{"formula": "oxygen vacancy near the a-Al₂O₃/a-InGa₃Zn₂O₈ interface", "case": "with the Fermi level at the a-InGa₃Zn₂O₈ VBM and O₂ molecules as reference state, 4.0 Å into a-InGa₃Zn₂O₈ from interface 1, bonds to 2 gallium and 1 indium", "xc": "r²SCAN", "remark": "one site in one model; a nearby site is lower; a lower state of another sort isn't counted; not converged with the cell's size; a lower structure may be missing; not checked against measurements", "defect formation energy in charge state +2 [eV]": 1.12}
{"formula": "HfO₂(1̄11) (monoclinic, hydroxylated, 2.3 terminal OH nm⁻² + 2.3 bridging OH nm⁻²)", "case": "C atom (bonded to 2 H and 2 C) of intact adsorbed (2,4-dimethylpentadienyl)(ethylcyclopentadienyl)ruthenium, adsorption density 0.76 nm⁻²", "xc": "PBEsol ΔSCF on r2SCAN+rVV10 geometries", "remark": "not checked against measurements", "core-level C 1s binding-energy shift (relative to C bonded to 2 H and 2 C in gaseous Ru(EtCp)(dmpd)) [eV]": -0.43}